DFT results

monoclinic Mg3In4Ga2 (C2/c) by r2SCAN meta-GGA => computed band gap Eg 0.00 eV
CoNi5Rh2 (I4/mmm) by r2SCAN meta-GGA => computed band gap Eg 0.00 eV
Rb3ThCl7 (Cm) by r2SCAN+rVV10 => computed band gap Eg 4.45 eV
MgPdSn (F-43m) by HSE06 hybrid DFT => computed band gap Eg 0.00 eV
Sn2Nb2O7 (C2/m) by HSE06 hybrid DFT => computed band gap Eg 2.52 eV; vs experiment: Sn2Nb2O7 (pyrochlore, Fd-3m): band gap = 2.4 eV
trigonal AcNiRhO6 (P312) by HSE06 hybrid DFT => computed band gap Eg 1.61 eV
monoclinic ScHfS3 (P21/m) by r2SCAN meta-GGA => computed band gap Eg 0.00 eV
trigonal PbCrPuO6 (P-31c) by HSE06 hybrid DFT => computed band gap Eg 1.74 eV